DFT results

Compound & Case & Method & Electron affinity [eV] \\
\hline
SnS₂ & isolated sheet, bilayer, parallel stacking, S over S & PBEsol+D3(BJ) & 5.61 \\
CdCl₂ & isolated sheet, bilayer, 0° twist, Cl atop Cd & HSE06@PBE & 3.82 \\